Calculated properties

trigonal Al₂VTi₃N₂ (P-3m1, no. 164), P-3m1-type order, 17% pairs of dissimilar atoms by rSCAN -> density of states within about 0.4 eV of the Fermi energy 0.486 states/eV per atom
trigonal ZrCr₄Se₈ (P-3m1, no. 164) by GGA-PBEsol -> density of states within about 0.4 eV of the Fermi energy 0.430 states/eV per atom, spin polarisation in the vicinity of the Fermi level 53.41 %, largest single-site spin moment (m_max) 2.594 μ_B
orthorhombic SnNbMo₂S₈ (Amm2, no. 38), uniaxially strained by -2.4% along [001], zero transverse strain by HSE06+D3(BJ) -> density of states within about 0.4 eV of the Fermi energy 0.241 states/eV per atom, energy difference ΔE with respect to the unstrained lattice 5.632 meV atom⁻¹, uniaxial normal stress (compression negative) -4.319 GPa
Zr2TiCo2Si3 (Cmc21), +2% biaxial strain in the (001) plane, other dimensions held by HISS -> density of states within about 0.4 eV of the Fermi energy 0.438 states/eV per atom, energy difference ΔE with respect to the unstrained lattice 15.86 meV atom⁻¹, average in-plane stress (tensile positive) 8.384 GPa
monoclinic CuS (copper(II) sulfide) (C2/c, no. 15) by WC -> density of states within about 0.4 eV of the Fermi energy 0.379 states/eV per atom
triclinic GaAl₂Zn₃Au₃Zr₃ (P-1, no. 2), at the lattice parameters of Ti₃Au₃Zn₃Al₂Ga by r²SCAN+SOC -> density of states within about 0.4 eV of the Fermi energy 0.412 states/eV per atom
monoclinic CoMoNb (Cm, no. 8), external pressure of 7.5 GPa by HSE -> density of states within about 0.4 eV of the Fermi energy 0.616 states/eV per atom
Al13C2 (R-3m) by HISS -> density of states within about 0.4 eV of the Fermi energy 0.283 states/eV per atom, shear modulus (VRH average) 27.78 GPa, polycrystalline Young's modulus (Hill) 74.14 GPa, elastic modulus C11 104.7 GPa, elastic modulus C12 53.78 GPa, elastic modulus C13 54.73 GPa